First-principles data

Q: What does GGA-PBEsol give for tetragonal BaIr$_{2}$P$_{2}$ (space group I4/mmm)?
A: The formation enthalpy is -0.9 eV atom⁻¹.